First-principles data

crystal	symmetry	case	functional	surface energy [J/m2]
Sr12Al14O32Te	I-4	(310) surface	r2SCAN	1.12
(310)-oriented HfO6W2 surface	No. 60	-	r2SCAN	0.82
Ru2VGa	Fm-3m	(311) surface	r2SCAN+rVV10	3.43
Mo2C	Pbcn	(102) surface	r2SCAN	2.74
(100)-oriented Mg11S16ScZn4 surface	No. 139	-	r2SCAN	0.50
(0001)-oriented CaFe2O24P6Sb2 surface	No. 148	-	r2SCAN+U	0.84
FeB-type TiSi	Pnma	(211) surface	r2SCAN	1.85
Ir3Ga	P63/mmc	(11-20) surface	r2SCAN	1.94